Within DFT-PBEsol, FeNi2 (space group I4/mmm) is found to have a formation energy per atom of -0.04 eV/atom. Within DFT-r2SCAN, BaCaPd4As4 (barium calcium palladium arsenide) (space group #139) is found to have a formation energy per atom of -0.79 eV/atom. ZnCd3TeSe3 (space group R3m) was studied in PET-OMat-S (machine-learned potential), where its formation energy per atom equals -0.58 eV/atom. Within DFT-PBE, Bi4PO4Cl (space group #12) is found to have a formation energy per atom of -0.90 eV/atom.